compound	space group	case	method	remark	result
orthorhombic MnCuAs	Pnma	native Cu interstitial (Cu_i)	DFT (r2SCAN)	may include the filling of a band	interstitial copper binding energy -2.04 eV
monoclinic Zr5N2	C2/c	Cu in an interstitial position (Cu_i)	DFT (r2SCAN)	-	interstitial copper binding energy -1.37 eV; volume change on inserting one Cu atom 14.1 Å3; change in total magnetization of the cell upon insertion of one Cu atom 0.00 μB
trigonal TaNbC	P3m1	Cu in an interstitial position (Cu_i)	DFT (r2SCAN)	-	interstitial copper binding energy -3.60 eV; volume change on inserting one Cu atom 15.0 Å3; change in total magnetization of the cell upon insertion of one Cu atom 0.00 μB
hexagonal V12Al3C8	P63/mcm	Cu in an interstitial position (Cu_i)	DFT (r2SCAN)	-	interstitial copper binding energy -2.18 eV; volume change on inserting one Cu atom 10.5 Å3; change in total magnetization of the cell upon insertion of one Cu atom 0.00 μB
luzonite-type In3GaAs4	P-43m	interstitial Cu	r2SCAN+rVV10	-	interstitial copper binding energy -1.86 eV; volume change on inserting one Cu atom 14.9 Å3; change in total magnetization of the cell upon insertion of one Cu atom 0.00 μB
YAl3N4	Cm	interstitial Cu	DFT (r2SCAN)	with the framework broken	interstitial copper binding energy -2.97 eV
tetragonal TiVC	I-42d	Cu in an interstitial position (Cu_i)	DFT (r2SCAN)	-	interstitial copper binding energy -1.85 eV; volume change on inserting one Cu atom 8.2 Å3; change in total magnetization of the cell upon insertion of one Cu atom 0.00 μB
trigonal MgZn4Te5	P3m1	Cu in an interstitial position (Cu_i)	r2SCAN+rVV10	may include the filling of a band	interstitial copper binding energy -2.33 eV
orthorhombic HfZr2N4	Cmcm	Cu in an interstitial position (Cu_i)	DFT (r2SCAN)	may include the filling of a band	interstitial copper binding energy -1.27 eV
cubic CuGa5O8	F-43m	native Cu interstitial (Cu_i)	DFT (r2SCAN)	with the framework broken	interstitial copper binding energy -3.29 eV
Ruddlesden–Popper Ba3Zr2O7	-	Cu in an interstitial position (Cu_i)	DFT (r2SCAN)	-	interstitial copper binding energy -4.22 eV; volume change on inserting one Cu atom 13.7 Å3; change in total magnetization of the cell upon insertion of one Cu atom 1 μB
orthorhombic Mg4Te3S	Pmm2	Cu in an interstitial position (Cu_i)	r2SCAN+rVV10	may include the filling of a band	interstitial copper binding energy -2.56 eV
Ti3GaC2 MAX phase	-	Cu in an interstitial position (Cu_i)	DFT (r2SCAN)	-	interstitial copper binding energy -0.55 eV; volume change on inserting one Cu atom 8.3 Å3; change in total magnetization of the cell upon insertion of one Cu atom 0.00 μB
α-PbO2	Pbcn	interstitial Cu	DFT (r2SCAN)	-	interstitial copper binding energy 1.06 eV; volume change on inserting one Cu atom 22.8 Å3; change in total magnetization of the cell upon insertion of one Cu atom 0.99 μB
Mg3BN3	P63/mmc	interstitial Cu	DFT (r2SCAN)	may include the filling of a band	interstitial copper binding energy -2.74 eV
ZrSiO4	I41/amd	interstitial Cu	DFT (r2SCAN)	-	interstitial copper binding energy -5.28 eV; volume change on inserting one Cu atom 12.1 Å3; change in total magnetization of the cell upon insertion of one Cu atom 1 μB